Compound, Symmetry, Functional, Mass density [g cm⁻³], Energy above the convex hull of competing phases [meV per atom], E_coh per atom [eV/atom]
Ca2 O8 Ti3, C2/m, r2SCAN, 3.65, 9, 6.56